Simulation summary

compound	space group	case	method	remark	ΔE_sub [eV]
monoclinic TlBC4N4	No. 15	substitutional phosphorus impurity at the carbon site (PC), 1 of 16 replaced	hybrid DFT (HSE06)	-	1.88
monoclinic InGa3As2Sb2	No. 5	substitutional cadmium impurity at the gallium site (CdGa) (site 2 of 2), 1 of 12 replaced	r²SCAN+SOC	doubtful: it includes the strain energy of another functional's geometry	0.72
orthorhombic Ga2Se3	-	substitutional aluminum impurity at the gallium site (AlGa), 1 of 18 replaced	DFT (LDA)	-	-0.70
trigonal Zr3W3Al2C4 (zirconium tungsten aluminum carbide)	No. 156	substitutional niobium impurity at the zirconium site (NbZr) (site 2 of 3), 1 of 12 replaced	DFT (PBEsol)	-	0.33
trigonal PNO	No. 145	substitutional silicon impurity at the phosphorus site (SiP), 1 of 18 replaced	DFT (r2SCAN)	-	-0.12
monoclinic Li5AuO4 (lithium gold oxide)	No. 12	substitutional phosphorus impurity at the oxygen site (PO), 1 of 16 replaced	hybrid DFT (HSE06)	-	5.20
rhombohedral RhPt3Al4 intermetallic	No. 146	substitutional palladium impurity at the platinum site (PdPt), 1 of 12 replaced	optB88-vdW	doubtful: it includes the strain energy of another functional's geometry	0.24
tetragonal MnFePt3Ni3 intermetallic	No. 115	substitutional lithium impurity at the manganese site (LiMn), 1 of 4 replaced	SevenNet-l3i5 (machine-learned potential)	-	-0.70
trigonal AlGeP	No. 156	substitutional lead impurity at the germanium site (PbGe) (next to 1 Al and 3 Ge), 1 of 8 replaced	DFT (PBEsol)	-	1.24
monoclinic InGa4P2Sb3	No. 8	substitutional sulfur impurity at the antimony site (SSb) (next to 2 Ga and 2 In), 1 of 9 replaced	DFT (LDA)	doubtful: it includes the strain energy of another functional's geometry	-0.62
Ta4CuGa	P4/mcc	Nb substituting for Ta, 1 in 16	r²SCAN+SOC	doubtful: it includes the strain energy of another functional's geometry	0.04
tetragonal Sr2Cu3InGe4 (strontium copper indium germanide)	No. 115	substitutional mercury impurity at the indium site (HgIn), 1 of 4 replaced	DFT (LDA)	doubtful: it includes the strain energy of another functional's geometry	-0.49
orthorhombic LaIr2GeP	No. 67	substitutional lead impurity at the germanium site (PbGe), 1 of 6 replaced	DFT (r2SCAN)	-	1.82
trigonal Sr2RuGa6 intermetallic	No. 147	substitutional mercury impurity at the gallium site (HgGa), 1 of 18 replaced	r²SCAN+SOC	doubtful: it includes the strain energy of another functional's geometry	0.22
BeZn3Te4	P-43m	Ga substituting for Zn, 1 in 12	r²SCAN+D3(BJ)+SOC	doubtful: it includes the strain energy of another functional's geometry	1.53
GaI2	C2	Br substituting for I (site 2 of 2), 1 in 16	hybrid DFT (HSE06)	-	-0.43